tetragonal Sr<sub>2</sub>GaSbO<sub>6</sub> (No. 127)
functional: DFT (PBEsol)
directionally averaged hole effective mass (harmonic mean): 1.338 m0
E − E(I4/m ordering): 17.86 meV/atom

rhombohedral BaTiO<sub>3</sub> (No. 160), +3% biaxial strain in the (0001) plane, other dimensions held
functional: GLLB-SC
remark: doubtful: the result may have an error that comes from the set-up or the analysis
directionally averaged hole effective mass (harmonic mean): 1.905 m0

orthorhombic tridymite (SiO<sub>2</sub>) (No. 20), +3% uniaxial strain along [010]
functional: GLLB-SC
remark: doubtful
directionally averaged hole effective mass (harmonic mean): 5.907 m0

hexagonal SnC (No. 186), +2% biaxial strain in the (0001) plane
functional: GLLB-SC
directionally averaged hole effective mass (harmonic mean): 0.200 m0

Mg3SbH3 (Pm-3m)
functional: DFT (PBEsol)
directionally averaged hole effective mass (harmonic mean): 0.564 m0
arithmetic mean of the Voigt and Reuss shear moduli: 25.44 GPa
modulus of elasticity (Hill average): 62.92 GPa
elastic constant C<sub>11</sub>: 88.86 GPa
elastic constant C<sub>12</sub>: 15.27 GPa

orthorhombic ordered AlP<sub>0.8</sub>Sb<sub>0.2</sub> (No. 44)
functional: DFT (PBE)
directionally averaged hole effective mass (harmonic mean): 0.347 m0

trigonal InScO<sub>3</sub> (No. 156), on the lattice of YScO3
functional: LAK
directionally averaged hole effective mass (harmonic mean): 1.241 m0

tetragonal PbZrS<sub>3</sub> (No. 99)
functional: SCAN
remark: doubtful
directionally averaged hole effective mass (harmonic mean): 0.617 m0

WMoS3Se (P3m1)
functional: rev-vdW-DF2
directionally averaged hole effective mass (harmonic mean): 0.711 m0

trigonal ordered ZnSe<sub>0.5</sub>Te<sub>0.5</sub> (No. 156)
functional: DFT (PBEsol)
directionally averaged hole effective mass (harmonic mean): 0.206 m0
arithmetic mean of the Voigt and Reuss shear moduli: 25.15 GPa
modulus of elasticity (Hill average): 65.66 GPa
elastic constant C<sub>11</sub>: 91.15 GPa
elastic constant C<sub>12</sub>: 41.57 GPa

tetragonal LuTlTe<sub>2</sub> (No. 140)
functional: DFT (PBEsol)
remark: doubtful
directionally averaged hole effective mass (harmonic mean): 0.413 m0

orthorhombic ordered In<sub>0.75</sub>Al<sub>0.25</sub>P (No. 38), -2% uniaxial strain along [010]
functional: DFT (PBE)
directionally averaged hole effective mass (harmonic mean): 0.209 m0
strain energy E<sub>s</sub>: 2.971 meV/atom
stress along the uniaxial loading direction (positive for tension): -1.910 GPa